DFT results

W2MoS4Se2 [Cm]; PBE (remark: doubtful: it includes the strain energy of another functional's geometry); energy of formation: -0.8 eV per atom
TiTaSi4 (010) [Amm2], 7.1 Å thick film; PET-OMAD-S (machine-learned potential); surface energy: 2.0 J/m²
YLaSb2Te2 [P4mm], neutral native tellurium interstitial (Te_{i}), simulation box of 24 atoms; PBEsol; largest shift of a host atom: 1.153 Å
Al3PAs2 (11-20) [P3m1], 8.0 Å thick film; PBE; mean distance to the nearest neighbour: 2.404 Å; distance between the film's outermost nuclei: 6.599 Å; shortest distance between two atoms: 2.335 Å
GeSc2S4 [I-4m2]; PBEsol; volume: 20 Å³ per atom
In2SeS [P3m1], two-dimensional crystal, 2-layer slab; PBE+D3 (remark: doubtful); electron affinity: 4.7 eV
MgCdSn2O6 [R3], nitrogen substitutional on oxygen (NO) (4-fold site), 8.33% N-doped; PBEsol; net spin moment of the cell: 0.998 μB
SnPbSe2 [P4/mmm]; PBEsol; volume: 27 Å³ per atom